Calculations on La3Al11 in Immm (r2SCAN structure, axes a < b < c) with PBEsol yield an average carrier speed at the Fermi level of 6.13 ×10⁵ m/s. Calculations on SrNi2Al9 in P6/mmm, hexagonal (r2SCAN structure) with HSE06 yield an average carrier speed at the Fermi level of 7.85 ×10⁵ m/s. Calculations on Ti2ReB2 in P4/mbm, tetragonal (r2SCAN structure) with LAK yield an average carrier speed at the Fermi level of 5.87 ×10⁵ m/s. Calculations on NiB (nickel monoboride) in Cmcm, orthorhombic (r2SCAN structure, axes a < c < b) with PBEsol yield an average carrier speed at the Fermi level of 5.36 ×10⁵ m/s.